α-quartz SiO₂ (space group P3₂21, #154), zirconium–hydrogen defect pair (Zr_Si–Hᵢ), charge 0, spin 1/2, about C1 symmetry, nucleus: O with 2 Si at 1.61 to 1.62 Å, 3.47 Å from the atom with the most spin
functional: r2SCAN on HSE06 geometries
remark: this charge is never the stable one; in a test radical the isotropic part was over 25% off the all-electron value
isotropic part of the ¹⁷O hyperfine tensor: -55.9 MHz
¹⁷O dipolar hyperfine coupling T (A∥ = a_iso + 2T): -2.39 MHz

monoclinic HfO₂, vacancy–vacancy defect pair (VO–VO), charge +1, spin 1/2, on the O site with 4 Hf at a mean 2.20 Å and the O site with 3 Hf at a mean 2.08 Å, about C1 symmetry, nucleus: O with 4 Hf at 2.16 to 2.27 Å, 6.05 Å from the atom with the most spin
functional: r2SCAN on HSE06 geometries
remark: in a test radical the isotropic part was over 25% off the all-electron value
isotropic part of the ¹⁷O hyperfine tensor: -9.38 MHz
¹⁷O dipolar hyperfine coupling T (A∥ = a_iso + 2T): -1.29 MHz